Cs2BeO2 (space group C2/m), neutral O vacancy (next to 2 Be), 30-atom cell by GW (G0W0@r²SCAN) (remark: doubtful) → computed max. energy gap near EF 2.291 eV
UNI, neutral Vac_N in a sheet, cell size N_atoms = 24 by r²SCAN (remark: doubtful) → electron work function 4.30 eV
NbCr2Se6, neutral Nb-on-Cr antisite in a sheet, 27-atom cell by LDA → electron work function 5.48 eV
Ag₅Al₂ (space group R3̄m) by r²SCAN → formation energy -0.02 eV per atom